ordered In0.5Ga0.5S (R3m, rhombohedral), -3% biaxial strain in the (0001) plane, other dimensions held; DFT-LDA; energy difference ΔE with respect to the unstrained lattice 18.58 meV/atom; mean in-plane stress (negative in compression) -4.530 GPa